Calculated properties

- amorphous mixed oxide of indium, gallium and zinc in the atomic proportions 2:1:1, O atom (bonded to 2 In and 1 Ga; 1.73 Å from the defect) at interstitial H (charge +1; as a hydroxyl; nearest metals Zn at 2.5 Å, In at 2.5 Å, In at 2.6 Å, Ga at 2.7 Å and In at 3.1 Å): r2SCAN (remark: not checked against measurements; a learned potential made the glass; without the cell's charged background, about 0.2 eV higher per unit of positive charge; with the core hole its sign may differ) O 1s binding energy shift in the initial-state approximation, relative to the O mean in the pristine film 0.25 eV, initial-state O 1s core-level binding energy shift relative to the same atom in the defect-free structure 0.44 eV
- amorphous Ga2O3, O atom (bonded to 3 Ga; 3.78 Å from the defect) at an O vacancy holding one H (charge +1; as H on metal; the missing O was bonded to 3 Ga; nearest metals Ga at 1.8 Å, Ga at 2.0 Å, Ga at 2.3 Å, Ga at 3.1 Å and Ga at 3.2 Å): r2SCAN (remark: not checked against measurements; a learned potential made the glass; without the cell's charged background, about 0.2 eV higher per unit of positive charge; with the core hole its sign may differ) O 1s binding energy shift in the initial-state approximation, relative to the O mean in the pristine film 0.60 eV, initial-state O 1s core-level binding energy shift relative to the same atom in the defect-free structure -0.15 eV
- a-InGaO (In:Ga = 3:1), O atom (bonded to 1 In and 2 Ga; 2.88 Å from the defect) at an O vacancy (charge +2; the missing O was bonded to 2 In and 2 Ga; nearest metals In at 2.2 Å, Ga at 2.4 Å, In at 2.5 Å, Ga at 2.6 Å and Ga at 3.4 Å): r2SCAN (remark: not checked against measurements; a learned potential made the glass; includes a lasting rearrangement of the glass; without the cell's charged background, about 0.2 eV higher per unit of positive charge; with the core hole its sign may differ) O 1s binding energy shift in the initial-state approximation, relative to the O mean in the pristine film 0.02 eV, initial-state O 1s core-level binding energy shift relative to the same atom in the defect-free structure -0.16 eV
- amorphous form of InGaZnO$_{4}$, O atom (bonded to 2 In and 1 Ga; 2.62 Å from the defect) at an O vacancy holding one H (charge -1; as H on metal; the missing O was bonded to 1 In and 3 Ga; nearest metals Ga at 2.0 Å, Ga at 2.2 Å, Ga at 2.5 Å, In at 2.5 Å and In at 2.9 Å): r2SCAN (remark: not checked against measurements; a learned potential made the glass; metals trap two of the electrons, and in HSE06 such forms are almost never as stable as charge +1; without the cell's charged background, about 0.2 eV higher per unit of positive charge; with the core hole its sign may differ) O 1s binding energy shift in the initial-state approximation, relative to the O mean in the pristine film -0.29 eV, initial-state O 1s core-level binding energy shift relative to the same atom in the defect-free structure 0.33 eV